We ran r²SCAN + T-matrix and Boltzmann transport on a $\mathrm{Mn_{Ga}}$ center in hexagonal gallium(III) nitride (defect conc. 1E20/cm3, q = -1, 5 unpaired e⁻, directional avg., excl. free-carrier scattering) (remark: this method missed its lab check on dopants that give free carriers; the defect's scattering is probably a little low; leaves out scattering by the defect's spin or reorientation) and found that its reduction of the lattice thermal conductivity at 300 K is 29 % and its added thermal resistivity at 300 K is 1.7 m K/kW. We ran HSE06 (partly with r²SCAN force constants) + T-matrix and Boltzmann transport on a $\mathrm{Al_{Hf}}$ center in m-hafnium dioxide (defects of charge +1 at 1×10²⁰ cm⁻³, no scattering by free electrons or holes, mean over crystal directions) (remark: the same calculation in r2SCAN missed its lab check on dopants that give free carriers; the defect's scattering is probably a little low; the host's anharmonic force constants fit less well than usual; rough, as a distortion around the defect is nearly unstable) and found that its reduction of the lattice thermal conductivity at 300 K is 29 % and its added thermal resistivity at 300 K is 32 m K/kW. When interstitial Cu in zinc-blende BP [F-43m] (charge +1, no free-carrier scattering, 1e20 defects/cm³) is calculated with PBEsol (partly with r²SCAN force constants) + T-matrix and Boltzmann transport (remark: the same calculation in r2SCAN missed its lab check on dopants that give free carriers), the reduction of the lattice thermal conductivity at 300 K is 63 % and the added thermal resistivity at 300 K is 3.5 m K/kW. We ran PBEsol (partly with r²SCAN force constants) + T-matrix and Boltzmann transport on a $\mathrm{Mg_{Zr}}$ center in monoclinic zirconium oxide [P2$_1$/c, No. 14] (defects of charge -2 at 1×10²⁰ cm⁻³, no scattering by free electrons or holes, mean over crystal directions) (remark: the same calculation in r2SCAN missed its lab check on dopants that give free carriers; the defect's scattering is probably a little low; the host's anharmonic force constants fit less well than usual) and found that its reduction of the lattice thermal conductivity at 300 K is 14 % and its added thermal resistivity at 300 K is 15 m K/kW. We ran PBEsol (partly with r²SCAN force constants) + T-matrix and Boltzmann transport on a $\mathrm{La_{Ga}}$ center in beta-gallia (octahedral Ga position, charge q = 0, defect density 1e20 cm⁻³, isotropic average) (remark: the same calculation in r2SCAN missed its lab check; probably a little high, from the phonon mesh) and found that its reduction of the lattice thermal conductivity at 300 K is 32 % and its added thermal resistivity at 300 K is 27 m K/kW. We ran r²SCAN + T-matrix and Boltzmann transport on a $\mathrm{N_{O}}$ center in indium gallium zinc oxide (ZnInGaO$_4$) [R3m, No. 160] (direction-averaged, 1×10²⁰ cm⁻³ neutral defects on Ga3Zn1-coordinated oxygen sites of the ordered structure, 1 unpaired spin each) (remark: this method missed its lab check; leaves out scattering by the defect's spin or reorientation; the real, disordered material conducts heat much less well; probably a little high, from the phonon mesh) and found that its reduction of the lattice thermal conductivity at 300 K is 1.9 % and its added thermal resistivity at 300 K is 0.79 m K/kW. We ran HSE06 (partly with r²SCAN force constants) + T-matrix and Boltzmann transport on a $\mathrm{Pd_{Si}}$ center in 4H-silicon carbide [P6$_3$mc, No. 186] (4H, Si(h) site, charge state -1, 3 unpaired electrons, free-carrier scattering neglected, defect concentration 1×10²⁰ cm⁻³, directionally averaged) (remark: the same calculation in r2SCAN missed its lab check on dopants that give free carriers; the defect's scattering is probably a little low; leaves out scattering by the defect's spin or reorientation; from a small supercell, whose images affect the defect strongly) and found that its reduction of the lattice thermal conductivity at 300 K is 64 % and its added thermal resistivity at 300 K is 3.8 m K/kW. When a $\mathrm{Co_{B}}$ center in cubic boron arsenide (defect density 1e20 cm-3, -1 charge state, 3 unpaired spins, electron-phonon scattering not included) is calculated with r²SCAN + T-matrix and Boltzmann transport (remark: this method missed its lab check on dopants that give free carriers; leaves out scattering by the defect's spin or reorientation), the reduction of the lattice thermal conductivity at 300 K is 89 % and the added thermal resistivity at 300 K is 5.5 m K/kW. When a $\mathrm{Y_{Ga}}$ center in cubic gallium(III) phosphide (1 × 10²⁰ neutral defects per cubic centimeter) is calculated with HSE06 (partly with r²SCAN force constants) + T-matrix and Boltzmann transport (remark: the same calculation in r2SCAN missed its lab check; from a small supercell, whose images affect the defect strongly), the reduction of the lattice thermal conductivity at 300 K is 69 % and the added thermal resistivity at 300 K is 19 m K/kW. When a $\mathrm{Au_{Al}}$ center in alpha-aluminium oxide [R$\bar{3}$c, No. 167] (off-centre Au configuration, q = -2, n$_{def}$ = 1 × 10^20 cm^-3, phonon–electron scattering omitted, directional avg.) is calculated with PBEsol (partly with r²SCAN force constants) + T-matrix and Boltzmann transport (remark: the same calculation in r2SCAN missed its lab check on dopants that give free carriers; the defect's scattering is probably a little low), the reduction of the lattice thermal conductivity at 300 K is 37 % and the added thermal resistivity at 300 K is 16 m K/kW. When a $\mathrm{F_{C}}$ center in carbon (C) [Fd$\bar{3}$m, No. 227] (net charge +2, 1 unpaired e⁻, 1E20 defects/cc, free-carrier scattering omitted) is calculated with HSE06 (partly with r²SCAN force constants) + T-matrix and Boltzmann transport (remark: the same calculation in r2SCAN missed its lab check on dopants that give free carriers; leaves out scattering by the defect's spin or reorientation; from a small supercell, whose images affect the defect strongly), the reduction of the lattice thermal conductivity at 300 K is 75 % and the added thermal resistivity at 300 K is 1.2 m K/kW. We ran HSE06 (partly with r²SCAN force constants) + T-matrix and Boltzmann transport on a $\mathrm{P_{In}}$ center in wurtzite indium(III) nitride [P6$_3$mc, No. 186] (defects of charge +2 at 1×10²⁰ cm⁻³, no scattering by free electrons or holes, mean over crystal directions) (remark: the same calculation in r2SCAN missed its lab check on dopants that give free carriers; the defect's scattering is probably a little low) and found that its reduction of the lattice thermal conductivity at 300 K is 54 % and its added thermal resistivity at 300 K is 9.1 m K/kW.